Calculated properties

## Sc$_6$Ge$_2$Se$_3$S in C2/m, no. 12
r²SCAN results
400–700 nm absorption cross section per volume of a sphere in water in the small-particle limit: 18 μm²/μm³
700–1350 nm absorption cross section per volume of a sphere in water in the small-particle limit: 8.6 μm²/μm³